Simulation summary

Calculations on AlCl₃(ads) on bare β-phase Ga₂O₃(010) (0.73 intact molecules per nm²) with r2SCAN+rVV10 (remark: the surface is metastable, as it has a lower form; at best metastable, as a reacted form is lower in r2SCAN+rVV10) yield a min. d(Cl–Ga), adsorbate Cl to surface Ga of 2.33 Å, a min. d(Al–O), adsorbate Al to surface O of 1.82 Å and a largest Δd(Al-Cl) on adsorption of 0.282 Å. With r2SCAN+rVV10, we obtain for AlCl₃ adsorbate on non-crystalline InGaZnO₄ with an areal density of 6.9 OH groups per nm² (0.86 intact molecules per nm²) (remark: one small patch, and a learned potential made the glass; the surface is metastable, as it has a lower form; a bond of the surface opens) a min. d(Cl–Ga), adsorbate Cl to surface Ga of 2.58 Å, a min. d(Al–O), adsorbate Al to surface O of 1.74 Å, a smallest H-acceptor separation among surface-donated O-H···Cl hydrogen bonds of 2.12 Å and a largest Δd(Al-Cl) on adsorption of 0.142 Å. Calculations on AlMe2Cl adsorbed on GaN(0001), with three F for every four top Ga atoms (0.95 intact molecules per nm²) with r2SCAN+rVV10 (remark: the slab has an unscreened polarization field; at best metastable, as a reacted form is lower in r2SCAN+rVV10; a bond of the surface opens) yield a min. d(Cl–Ga), adsorbate Cl to surface Ga of 2.31 Å, a min. d(C–Ga), adsorbate C to surface Ga of 2.03 Å, a min. d(Al–F), adsorbate Al to surface F of 1.74 Å, a largest Δd(Al-C) on adsorption of 0.135 Å, a largest Δd(Al-Cl) on adsorption of 0.135 Å and a largest Δd(C-H) on adsorption of 0.015 Å. With r2SCAN+rVV10, we obtain for Cl adatom on OH/H-terminated GaAs(110) (one OH per top Ga, one H per top As) (areal density of adsorbates: 0.74 nm⁻²) (remark: a bond of the surface opens) a min. d(Cl–Ga), adsorbate Cl to surface Ga of 2.19 Å.